formula	symmetry	system	method	remark	substitution energy E_sub [eV]
chalcopyrite magnesium germanium phosphide	-	Au incorporated on the Mg sublattice (Au_Mg), 1 in 10	r²SCAN	-	1.90
Cd2HgSe2Te	Imm2	Bi incorporated on the Te sublattice (Bi_Te), 1 in 5	rev-vdW-DF2	doubtful: it includes the strain energy of another functional's geometry	1.54
Al4As3In2P3	P3m1	Ge incorporated on the In sublattice (Ge_In) (next to 3 As and 1 P), 1 in 8	AM05	doubtful: it includes the strain energy of another functional's geometry	0.84
Mo2CoNiSi2	R3m	Sb substituting for Si (4-fold site), 1 in 8	HSE	doubtful: it includes the strain energy of another functional's geometry	0.71
Ba2CuIr	R3m	Pt incorporated on the Cu sublattice (Pt_Cu), 1 in 7	HSE	-	-1.01
ordered InP0.75As0.25	I2_12_12_1	S incorporated on the As sublattice (S_As), 1 in 4	HSE	doubtful: it includes the strain energy of another functional's geometry	0.44
Al4Ga3Sr2Zn	P-4m2	Hg incorporated on the Ga sublattice (Hg_Ga) (4-fold site), 1 in 12	HSE	-	0.21
GeRh2SiSr	I4mm	Pb incorporated on the Ge sublattice (Pb_Ge), 1 in 5	GAM	doubtful: it includes the strain energy of another functional's geometry	1.66
AgBr6Na2Sb	R3	I incorporated on the Br sublattice (I_Br) (site 1 of 2), 1 in 24	GGA-PBEsol	-	0.38
InPd3	Pm-3m	Rh incorporated on the Pd sublattice (Rh_Pd), 1 in 24	rev-vdW-DF2	-	0.71
LaNi6Si4	P-6m2	Ga incorporated on the Si sublattice (Ga_Si) (9-fold site), 1 in 12	r2SCAN+rVV10	-	0.77
ordered HgSe0.2Te0.8	Cm	Ag incorporated on the Hg sublattice (Ag_Hg) (site 5 of 5), 1 in 15	BEEF-vdW	doubtful: it includes the strain energy of another functional's geometry	0.20